Calculated properties

| Compound | Symmetry | System | Functional | Remark | Result |
|---|---|---|---|---|---|
| InPb$_{3}$Pd$_{12}$ | Im$\bar{3}$m | - | DFT-LDA | - | Pd$_{3}$In–Pd$_{3}$Pb mixing energy (Pm$\bar{3}$m endmembers as reference) 2.267 meV atom⁻¹ |
| ReSiTi (10$\bar{1}$0) surface | P$\bar{6}$2m | film thickness 19.7 Å | r2SCAN meta-GGA | doubtful: it includes the strain energy of another functional's geometry | surface energy per unit area 2.97 J/m² |